DFT results

- ordered Ba₀.₂₅Sr₀.₅Ca₀.₂₅Se [P2/m]: HSE06 theoretical energy gap 2.9 eV
- ErSi2 [P6/mmm]: LDA (remark: not the ground state) theoretical energy gap 0.0 eV
- Pd7In [I4/mmm], +2% uniaxial strain along [100]: HSE06 theoretical energy gap 0.0 eV
- ordered CdSnS₁.₅Se₀.₅ [R3m], on the lattice of Pb2Sn2S3Se: HSE06 theoretical energy gap 0.9 eV
- Cs2Mg2SbBi [P4mm]: r2SCAN theoretical energy gap 1.1 eV
- Sc2SnSe3S [Cm]: HSE06 theoretical energy gap 0.7 eV
- ordered Ga₀.₅In₀.₅S [R3m]: r2SCANh theoretical energy gap 1.3 eV
- Y2C electride [R-3m], +3% shear strain between [11-20] and [1-100]: r2SCAN+SOC theoretical energy gap 0.0 eV; vs experiment: unstrained Y2C (R-3m): band gap 0 eV (metallic, no gap)
- ordered Hf₀.₅Zr₀.₅O₂ [I4̄m2], at 10 GPa: HSE06 theoretical energy gap 5.5 eV
- TiGeTe₄ [P2₁2₁2]: optB86b-vdW theoretical energy gap 0.0 eV
- Si₂CGe [P4̄m2]: HSE06 theoretical energy gap 0.4 eV
- K₃O₄Br [I4/mmm]: HSE06 theoretical energy gap 0.0 eV